Computed values

formula  symmetry  case  theory  remark  maximum zone-center phonon frequency (no LO-TO splitting) [1/cm]
Mg2SnSiN4  I-4  under uniaxial strain of +0.75% in the [100] direction  PET-OMat-S+D3(BJ) (machine-learned potential)  without LO-TO splitting  765
CuPt-ordered InGaSb2  -  under uniaxial strain of -1% in the [11-20] direction  GGA-PBEsol  without LO-TO splitting  207